Calculated properties

Formula; Symmetry; System; Method; Remark; Result
zinc-blende GaAs; -; Ga_{As}-C_{As} associate, in the q = +1 charge state; r²SCAN; "such values missed their lab check, which had only other elements; the ground state's spin is unsure; one k-point can split like atoms by about 0.3 eV"; "Ga 2p binding energy shift relative to defect-free bulk in the initial-state approximation (single atom 1.1 Å from the defect centre) 0.08 eV; Ga 2p binding energy shift relative to defect-free bulk in the initial-state approximation (single atom 2.0 Å from the defect centre) 0.40 eV; initial-state Ga 2p core-level binding-energy shift relative to the perfect crystal, averaged over 2 atoms 2.9 Å from the defect center 0.06 eV; initial-state Ga 2p core-level binding-energy shift relative to the perfect crystal, averaged over 2 atoms 3.3 Å from the defect center 0.42 eV; Ga 2p binding energy shift relative to defect-free bulk in the initial-state approximation (single atom 3.8 Å from the defect centre) -0.04 eV; Ga 2p binding energy shift relative to defect-free bulk in the initial-state approximation (single atom 4.3 Å from the defect centre) -0.28 eV"
wurtzite GaN; -; Be_{Ga}-As_{N} associate, in the q = +1 charge state; r²SCAN; such values missed their lab check, which had only other elements; "initial-state Ga 2p core-level binding-energy shift relative to the perfect crystal (single atom 3.7 Å from the defect center, lower value of the 2 inequivalent sites at that distance) 0.28 eV; initial-state chemical shift of the gallium 2p binding energy, referenced to the perfect lattice, for the atom with the higher value of 2 distinct kinds lying 3.7 Å from the centre of the defect 1.16 eV"
β-Ga2O3; C2/m; Li_{i}-N_{O} associate, q = 0, 4-fold coordinated O site, host O–Ga bond lengths 1.87–2.07 Å; r²SCAN; such values missed their lab check, which had only other elements; "Ga 2p binding energy shift relative to defect-free bulk in the initial-state approximation (single atom 1.1 Å from the defect centre) 0.04 eV; Ga 2p binding energy shift relative to defect-free bulk in the initial-state approximation (single atom 2.3 Å from the defect centre) -0.28 eV; Ga 2p binding energy shift relative to defect-free bulk in the initial-state approximation (single atom 2.5 Å from the defect centre) -0.29 eV; Ga 2p binding energy shift relative to defect-free bulk in the initial-state approximation (single atom 3.0 Å from the defect centre) 0.25 eV; Ga 2p binding energy shift relative to defect-free bulk in the initial-state approximation (single atom 3.2 Å from the defect centre) 0.05 eV; Ga 2p binding energy shift relative to defect-free bulk in the initial-state approximation (single atom 3.5 Å from the defect centre) -0.43 eV"